Calculations on Zn2RuSc2 in I4/mmm with rev-vdW-DF2 yield an enthalpy of formation of -0.46 eV per atom. With DFT-HSE06, we obtain for Ba4SbCl5 in Immm an enthalpy of formation of -2.37 eV per atom. With SevenNet-0 (machine-learned potential), we obtain for VGa3 in I4/mmm an enthalpy of formation of -0.13 eV per atom. Calculations on CoV in Pm-3m with PET-OMat-S (machine-learned potential) yield an enthalpy of formation of -0.09 eV per atom. With vdW-DF-cx, we obtain for LuY2La3Sb3As3 in Cm (remark: doubtful: it includes the strain energy of another functional's geometry) an enthalpy of formation of -1.36 eV per atom. With DFT-PBEsol, we obtain for zircon-type VScO4 an enthalpy of formation of -2.98 eV per atom. With WC, we obtain for Al2TaTi3N2 in P3m1 (remark: doubtful: it includes the strain energy of another functional's geometry) an enthalpy of formation of -1.28 eV per atom. Calculations on GaInBi2 in R3m with rSCAN (remark: doubtful: it includes the strain energy of another functional's geometry) yield an enthalpy of formation of -0.05 eV per atom. Calculations on Cd2Si2AsN3 in C2 with MS-B86bl (remark: doubtful: it includes the strain energy of another functional's geometry) yield an enthalpy of formation of -0.24 eV per atom. Calculations on SnGeSeTe in P2_1/m with DFT (LDA) yield an enthalpy of formation of -0.16 eV per atom. Calculations on MgY2SiO6 in I4/m with DFT-HSE06 yield an enthalpy of formation of -3.30 eV per atom. Calculations on V3Fe in Pm-3n with RPA@r2SCAN (remark: doubtful: it includes the strain energy of another functional's geometry) yield an enthalpy of formation of -0.11 eV per atom.